First-principles data

Ru(0001) (clean surface), reaction Hf(MeCp)2Me(OMe) → Hf(MeCp)2(OMe)* + Me* (Hf(MeCp)2Me(OMe) = methoxo(methyl)bis(methylcyclopentadienyl)hafnium) at a full inhibitor layer of (dimethylamino)trimethylsilane (bound by SiMe3(NMe2) → SiC5H14N* + ½ H2; 1.9 per nm²), surface cell area 1.57 nm² | rev-vdW-DF2//r2SCAN+rVV10 (remark: not checked against measurements; a product has no bond to the surface, and might desorb; the inhibitors move aside, over an unknown barrier) | ΔE_rxn (separated reactants → adsorbed products) 0.43 eV
the gas-phase dissociative ionization e⁻ + BMe2(NHtBu) → BMe2 + NHtBu⁺ (rearranged) + 2 e⁻ | r2SCAN-D4//ωB97X-D3(BJ) (remark: not checked against measurements) | minimum energy thermochemically required for the reaction at 0 K 10.17 eV
gas-phase dissociation Bi(OtBu)3 → Bi(OtBu)2 + OtBu | r2SCAN-D4//ωB97X-D3(BJ) (remark: not checked against measurements) | ΔE_diss(0 K) 2.70 eV
OH-covered 4H-SiC (0001) face (one OH per topmost silicon atom), C atom (bonded to 3 H and C; one of 3 alike) of intact adsorbed AlEt3, surface coverage 1.02 nm⁻² | r2SCAN on r2SCAN+rVV10 geometries (remark: an idealized termination) | ground-state q_Bader(C) 0.06 e | net Bader charge of the core-ionized carbon atom, core-hole charge included -1.06 e | extra electrons in the adsorbate's Bader volumes with the core hole relative to the ground state (overestimate of charge transfer) 0.07 | initial-state C 1s CLS range over like atoms (max − min) 0.15 eV
cubic diamond (C), interstitial H atom, q = -1, n_def = 1 × 10²⁰ cm⁻³, no scattering by free carriers | HSE06 (partly with r2SCAN force constants) + T-matrix and Boltzmann transport (remark: the same calculation in r2SCAN missed its lab check on dopants that give free carriers; from a small supercell, whose images affect the defect strongly) | lattice thermal conductivity κL at 300 K for a boundary mean free path of 20 nm 69.8 W/(m·K) | lattice thermal conductivity κL at 300 K for a boundary mean free path of 100 nm 221 W/(m·K) | lattice thermal conductivity κL at 300 K for a boundary mean free path of 1000 nm 571 W/(m·K)
borophosphosilicate glass (Si₂₈B₆P₄O₇₅, B:P:Si = 3:2:14), one Ar atom, at one cell's bottleneck, in a ring of 5 Si, 1 B, 1 P and 7 O atoms, centred 2.24 Å from the nearest atom of the undisturbed glass, closest contact Ar to B 2.65 Å, at the transition state | r2SCAN+rVV10 (remark: the glass is a bond-switching model) | highest harmonic frequency from the guest-only partial Hessian 240 cm-1 | 2nd highest harmonic frequency from the guest-only partial Hessian 160 cm-1
a Si dangling bond (backed by two N and one O) near the interface of Si4O5N2 on Si(001), 1.9 Å into the amorphous Si4O5N2 from interface 1, total charge 0, reaction: Si-H + NH3 → Si-NH2 + H2 | r2SCAN + transition-state theory with a kT/h prefactor (remark: one path at one site in one model; a route with other bond changes is lower; an end point may not be fully relaxed; more than one step, with one saddle converged; not checked against measurements) | log10 of the ZPE-corrected reverse rate constant in s⁻¹ at 125 °C -20.2 | log10 of the ZPE-corrected reverse rate constant in s⁻¹ at 400 °C -6.4
product complex of the gas-phase silylation MoH2Cp2 + SiH4 → MoH2(SiH3)Cp + CpH, singlet state | r2SCAN-D4//ωB97X-D3(BJ) (remark: not checked against measurements) | ΔH(298 K) relative to separated reactants -1.0 kJ/mol
amorphous oxide with a metal composition of In:Ga:Zn = 4:2:3, O atom (bonded to 2 Ga and 1 Zn; 3.84 Å from the defect) at an O vacancy holding two H (charge +2; as one H on metal and a hydroxyl; the missing O was bonded to 2 In and 2 Ga; nearest metals Ga at 1.8 Å, Ga at 2.2 Å, In at 2.4 Å, In at 2.5 Å and Zn at 3.5 Å) | r2SCAN (remark: such values missed their lab check; a learned potential made the glass) | C_Q (e²qQ/h) of ¹⁷O 4.27 MHz | quadrupolar asymmetry parameter ηQ 0.71
interstitial H in amorphous Ga-Zn oxide (Ga:Zn = 5:1), 174-atom sample no. 1 | DD-PBE0 + transition-state theory with r2SCAN prefactors (remark: a learned potential made the glass; the activation energy is too high, to judge by measurements) | Arrhenius activation energy of the defect diffusivity (q = +1, 100–400 °C) 1.41 eV | log10 of the diffusion pre-exponential factor D0 in cm²/s, charge state +1, 100 to 400 °C -1.4
wurtzite ZnO doped with 4.17% Sr on the cation sites, zero pressure, one Zn₄₆Sr₂O₄₈ SQS, single-domain state | r2SCAN+rVV10 | clamped-ion e33 -0.66 C/m² | e33 (internal-strain contribution) 2.02 C/m² | elastic constant C33 without internal-strain relaxation 299 GPa
gaseous SnF(NH2)⁻, doublet, anion of: amidofluorotin | ωB97X-D3(BJ) | Hirshfeld charge on Sn -0.21 e | Hirshfeld charge on F -0.44 e | q_Hirshfeld(NH2 ligand) -0.35 e | Hirshfeld spin population on the Sn atom 0.91 | Hirshfeld spin population on the F atom 0.04 | Hirshfeld spin population ρs(amido) 0.05